| formula | system | theory | remark | result |
|---|---|---|---|---|
| As vacancy with 2 added F near the interface of Al₂O₃ on Ga-terminated GaAs(001) | 1.7 Å into the GaAs from interface 1, its upper cation-terminated (001) face against Al₂O₃ | hybrid DFT (HSE06) | one site in one model; a metastable level; this method missed its lab check | transition level above valence band of GaAs (+1/0) 0.95 eV; transition level above valence band of GaAs (0/-1) 0.67 eV |
| vacancy on the Ga site near the interface of HfO₂ and GaAs (110) | distance 3.3 Å into GaAs from interface 2, (110) lower face of GaAs meeting HfO₂, site coordinated by 4 As | TASK | one site in one model; the defect moves or rebonds away from this site; not converged with the cell's size; the same calculation in HSE06 missed its lab check | transition level above valence band of GaAs (+3/+1) 0.00 eV |